Within r2SCAN meta-GGA, tetragonal Ca$_2$Cu$_4$Ge$_3$Pt (space group P-4m2, No. 115) is found to have a density of states within about 0.4 eV of the Fermi level of 0.367 states/eV per atom.

Within r²SCAN+SOC, neutral Va$_\text{V}$ in cubic HfV$_4$Zr (space group F-43m, No. 216) (supercell size: 24 atoms) is found to have a density of states within about 0.4 eV of the Fermi level of 1.687 states/eV per atom.

tetragonal AgAl$_4$Ni$_3$ (space group P-4m2, No. 115) was studied in r2SCAN meta-GGA, where its density of states within about 0.4 eV of the Fermi level equals 0.332 states/eV per atom.

Neutral Va$_\text{Pt}$ in cubic Co$_4$MoPt (space group F-43m, No. 216) (supercell size: 24 atoms) was studied in r2SCAN meta-GGA (remark: doubtful), where its density of states within about 0.4 eV of the Fermi level equals 1.008 states/eV per atom, its spin polarisation near the Fermi level equals -42.15 %, its net spin moment of the cell equals 23.98 μB and its largest spin moment on one atom equals 1.799 μB.

Neutral Va$_\text{Zn}$ (next to 4 Sc and 4 Zn) in cubic AgScZn$_2$ (space group F-43m, No. 216) (supercell size: 32 atoms) was studied in GGA-PBEsol, where its density of states within about 0.4 eV of the Fermi level equals 0.466 states/eV per atom.

Within GGA-PBEsol, Sn$_\text{V}$ in tetragonal Mo$_6$TiV (space group P4/mmm, No. 123) (substituted fraction x = 1/4) is found to have a density of states within about 0.4 eV of the Fermi level of 0.719 states/eV per atom.

Sr2AgAuBi2 (space group P-4m2) was studied in BLYP, where its density of states within about 0.4 eV of the Fermi level equals 0.163 states/eV per atom and its energy of mixing from SrAuBi and SrAgBi in the F-43m structure equals 1.305 meV/atom.

Se$_\text{S}$ in hexagonal SSc$_2$ (space group P6$_3$mc, No. 186) (substituted fraction x = 1/8) was studied in r2SCAN meta-GGA, where its density of states within about 0.4 eV of the Fermi level equals 0.917 states/eV per atom.